Computed values

At the HSE06 on r2SCAN geometries level, a Ga atom (bonded to 5 O; 3.15 Å from the defect) at an O vacancy (charge +2; the missing O was bonded to 2 Ga and 1 Zn; nearest metals Zn at 1.6 Å, Ga at 2.3 Å, Ga at 2.3 Å, Ga at 2.6 Å and Ga at 3.2 Å) in amorphous form of InGaZnO4 (remark: such values missed their lab check; a learned potential made the glass) shows a nuclear quadrupole coupling constant C_Q of ⁷¹Ga of -18.0 MHz.